First-principles data

crystal & system & functional & remark & result \\
\hline
SiH2Cl2* dissociation to SiH2Cl* + Cl* at the (0001) surface of ruthenium & - & harmonic transition-state theory on RPBE//rev-vdW-DF2 & it probably has a faster way to split; no saddle was found on the path; a reactant or product has no intact minimum & base-10 logarithm of the per-site reverse rate constant in s⁻¹ at 300 °C and unit coverages -10.2 \\
a-Y2Si2O7 & reaction Y-O + H2O → Y-OH + H-O of one molecule with one Y-O bond, one representative bond of length 2.37 Å between the attacked Y (bound to 7 O) and the departing O (bound to 1 Si and 2 Y, at 87° and 129° to the bond) & PBE0-D3(BJ) on r2SCAN+rVV10 geometries & barely checked against measurements; a learned potential made the glass; other bonds change too; probably about 0.2 eV too low, to judge by coupled cluster on molecules; the search is unsure in glasses with a metal; next to no barrier is left with zero-point energy; the attacked bond doesn't fully break & activation energy Ea from the lowest-energy pre-reaction state at the bond 0.07 eV \\